First-principles data

DFT-PBEsol run on TaNb3C2(100) surface (No. 31), film 6.1 angstroms in thickness finished: γ_surf = 3.5 J/m²